First-principles data

At the r2SCAN+rVV10 with HSE06 band edges level, R-3 BiI3(0001) on P-3m1 SrMg2N2(0001) shows a valence offset (film less substrate) of -2.17 eV and a conduction offset (film less substrate) of -3.11 eV.
At the r2SCAN+rVV10 level, Fddd Ag2SO4(011) on Im-3 IrP3(110) shows a work of separation of 1.42 J/m², a shortest distance across of 2.18 Å and an interface dipole of 0.610 eV.
At the a dielectric-dependent hybrid + SOC level, the Pb0.5Sr0.5HfO3–PbSnO3 heterointerface, pseudomorphic on PrScO3(001) shows a hole barrier from the first layer into the second of 0.300 eV, a computed first layer's gap of 4.15 eV and a computed second layer's gap of 3.03 eV.
According to r2SCAN+rVV10, hexagonal PtSn(10-11) grown on bcc V(100) has a work of separation of 3.94 J/m², a shortest distance across of 2.59 Å and a contact potential of 0.724 eV.
At the r2SCAN+rVV10 level, cubic ZnSe(110) grown on CaFe2O4-type SrY2O4(001) shows a work of separation of 0.677 J/m², a shortest distance across of 1.92 Å and an interface dipole of 1.28 eV.
At the r2SCAN+rVV10 level, AlAsO4 (P3121, No. 152) shows a computed band gap of 5.00 eV.
According to r2SCAN+rVV10, a film of CuPd(110) on rock salt-type TaN(110) has a spacing of 2.01 Å.
At the r2SCAN+rVV10 level, hexagonal Cd(10-10) grown on monoclinic Ba2ZnO3(001) (remark: this method failed a lab check: work of separation) shows a work of separation of 0.820 J/m².
At the r2SCAN+rVV10 level, cubic LuPd(100) grown on rhombohedral LaCuO2(11-20) shows a shortest distance across of 2.01 Å and an interface dipole of 1.81 eV.
At the r2SCAN+rVV10 level, β-Mo2N(001) grown on defect chalcopyrite ZnAl2Te4(100) shows a shortest distance across of 2.70 Å and an interface dipole of -1.57 eV.
According to r2SCAN+rVV10 with HSE06 band edges, hexagonal MoS2(0001)/rhombohedral GeSb2Te4(0001) has a valence offset (film less substrate) of -1.00 eV and a conduction offset (film less substrate) of 0.215 eV.
At the r2SCAN+rVV10 with HSE06 band edges level, R-3m CaGa2As2(10-14) on Fd-3m C(100) shows a valence offset (film less substrate) of 1.42 eV and a conduction offset (film less substrate) of -3.48 eV.